DFT results

compound  system  functional  remark  relative energy of substitutional H, referenced to the most stable H state there [eV]  relative energy of interstitial H, referenced to the most stable H state there [eV]
interfacial diffusion of H at the Ir(111)/TaN(0001) coincidence interface with N-terminated WC-type TaN  16:13 heterointerface supercell, azimuthal angle 13.9°, misfit strain of 2.7% and 2.7% accommodated in TaN  r²SCAN  this method missed its lab check; an idealized interface  0.00  0.24
H diffusion in bulk hcp Ti  -  PBEsol  the same calculation in r2SCAN missed its lab check  1.94  0.00
H diffusion along the coincidence interface of Ru(0001) with N-terminated wurtzite AlN(000-1)  4:3 heterointerface supercell, azimuthal angle 30°, misfit strain of 0.5% and 0.5% accommodated in AlN  PBEsol  the same calculation in r2SCAN missed its lab check; an idealized interface  0.72  0.00
H diffusion along the Σ3(112)[1-10] symmetric tilt GB in bcc Nb  -  PBEsol  the same calculation in r2SCAN missed its lab check  2.25  0.00